Calculated properties

Compound, Space group, Case, Functional, Density of states within about 0.4 eV of the Fermi level [states/eV per atom]
triclinic AsPd3, "P1, No. 1", "neutral antisite arsenic on the palladium sublattice (14-fold site), 32-atom supercell", DFT-r2SCAN, 0.394